First-principles data

formula  symmetry  case  theory  theoretical electronic band gap [eV]
monoclinic TaNbN(010)  No. 11  9.3 Å thick  HSE06 hybrid DFT  0.00
tetragonal BaCrS<sub>2</sub>(100)  No. 129  6.8 Å thick  PBEsol+DMFT  0.00